DFT results

r2SCAN meta-GGA gives a (01-12)-oriented surface of Ca2Cu9Zn8 (R-3m) a surface energy of 1.31 J/m2.